Simulation summary

crystal & symmetry & method & remark & energy relative to the Pna21 ordering [meV atom⁻¹] \\
\hline
zinc tin nitride & Pm & HSE & doubtful: it includes the strain energy of another functional's geometry & 61.08 \\
ZnGeN2 & P3m1 & PET-OMat-S (machine-learned potential) & - & 184.5 \\